Formula & Symmetry & Theory & Result \\
\hline
BaRuCl$_{6}$ & C2/c & r²SCAN+rVV10 & average Bader charge of Ba 1.63 e; average Bader charge of Ru 1.41 e; average Bader charge of Cl -0.51 e \\
CeCd3P3 & P63/mmc & r²SCAN & average Bader charge of Ce 1.68 e; average Bader charge of Cd 0.61 e; average Bader charge of P -1.17 e \\
Rb2PbHg2Se4 & C2/m & r²SCAN+rVV10 & average Bader charge of Rb 0.81 e; average Bader charge of Pb 0.96 e; average Bader charge of Hg 0.34 e; average Bader charge of Se -0.81 e \\
Na$_{5}$PaTe$_{5}$ & C2/m & r²SCAN+rVV10 & average Bader charge of Na 0.85 e; average Bader charge of Pa 1.97 e; average Bader charge of Te -1.24 e \\
platinum (Pt) & R$\bar{3}$m & r²SCAN & average Bader charge of Pt 0.00 e \\
TaNb$_{2}$B$_{6}$ & P6/mmm & r²SCAN & average Bader charge of Ta 1.56 e; average Bader charge of Nb 1.40 e; average Bader charge of B -0.73 e \\
CaPtGe & P2$_{1}$/c & r²SCAN & average Bader charge of Ca 1.43 e; average Bader charge of Pt -1.28 e; average Bader charge of Ge -0.15 e \\
Sr2PbPtO6 & P21/c & r²SCAN & average Bader charge of Sr 1.63 e; average Bader charge of Pb 2.05 e; average Bader charge of Pt 1.62 e; average Bader charge of O -1.15 e \\
C$_{8}$H$_{20}$I$_{4}$N$_{4}$Zn & P$\bar{1}$ & r²SCAN+rVV10 & average Bader charge of N -1.14 e; average Bader charge of H 0.11 e; average Bader charge of Zn 1.10 e; average Bader charge of C 0.32 e; average Bader charge of I -0.33 e \\
Fr3GeS3 & C2/m & r²SCAN+rVV10 & average Bader charge of Fr 0.80 e; average Bader charge of Ge 1.05 e; average Bader charge of S -1.15 e \\
NaTlInCl6 & P-31c & r²SCAN+rVV10 & average Bader charge of Na 0.89 e; average Bader charge of Tl 1.06 e; average Bader charge of In 1.75 e; average Bader charge of Cl -0.62 e \\
C5H5AgO4 & C2/c & r²SCAN+rVV10 & average Bader charge of Ag 0.68 e; average Bader charge of H 0.08 e; average Bader charge of C 0.75 e; average Bader charge of O -1.21 e \\
Y$_{5}$Ru$_{2}$O$_{12}$ & C2/m & r²SCAN & average Bader charge of Y 2.25 e; average Bader charge of Ru 1.90 e; average Bader charge of O -1.25 e \\
SnGeSe$_{2}$ & P2$_{1}$/m & r²SCAN+rVV10 & average Bader charge of Sn 0.91 e; average Bader charge of Ge 0.71 e; average Bader charge of Se -0.81 e \\
Na$_{2}$YNpO$_{6}$ & P2$_{1}$/c & r²SCAN & average Bader charge of Na 0.89 e; average Bader charge of Y 2.26 e; average Bader charge of Np 2.94 e; average Bader charge of O -1.16 e \\
Ni$_{2}$Si$_{3}$ & P6$_{3}$/mmc & r²SCAN & average Bader charge of Ni -0.79 e; average Bader charge of Si 0.53 e \\